Simulation summary

With transition-state theory with Eckart tunneling on PBE0-D3(BJ)//ωB97X-D3(BJ) (ωB97X-V for some structures), we obtain for gas-phase silyl group transfer between NiCl₂ and SiH₂Cl₂ producing Ni(SiHCl₂)Cl and HCl (remark: not checked against measurements; needs a change of spin, so may be far slower; another path, which needs no crossing of spins, may set the rate) a log10 of the high-pressure-limit rate constant (cm³ molecule⁻¹ s⁻¹) for the singlet pathway at 100 °C of -23.5, a log10 of the high-pressure-limit rate constant (cm³ molecule⁻¹ s⁻¹) for the singlet pathway at 200 °C of -21.1, a log10 of the high-pressure-limit rate constant (cm³ molecule⁻¹ s⁻¹) for the singlet pathway at 300 °C of -19.7 and a log10 of the high-pressure-limit rate constant (cm³ molecule⁻¹ s⁻¹) for the singlet pathway at 400 °C of -18.7.